PBEsol gives a neutral O interstitial in Nb3Pd2 (I4/mmm) (25-atom cell) a mean density of states in a window of roughly ±0.4 eV centred on E_F of 0.709 states/eV per atom.

WC gives monoclinic Cs2SeSnTe3Zn (Cm) (remark: doubtful: it includes the strain energy of another functional's geometry) a ΔE_mix vs. I-42m Cs2ZnSnTe4 and I-42m Cs2ZnSnSe4 of 6.573 meV per atom.

r²SCAN gives monoclinic Si8TaW3 (001) (C2/m) (11.9 Å film) a surface energy σ of 2.5 J/m².

PET-OMAD-S (machine-learned potential) gives tetragonal Ga3V5 (100) (I-4m2) (5.5 Å film) a surface energy σ of 2.2 J/m².